Simulation summary

the gas-phase dissociative electron attachment e⁻ + FeCp(NH2) → Fe(NH2) + Cp⁻ was studied in r²SCAN-D4//ωB97X-D3(BJ) (remark: not checked against measurements; a ground state's spin is unsure), where its thermochemical threshold energy at 0 K equals 1.97 eV.
Within B2GP-PLYP-D3(BJ)//ωB97X-D3(BJ), the gas-phase ion-pair dissociation e⁻ + SrI2 → SrI⁺ + I⁻ + e⁻ (remark: not checked against measurements) is found to have a thermochemical threshold energy at 0 K of 6.27 eV.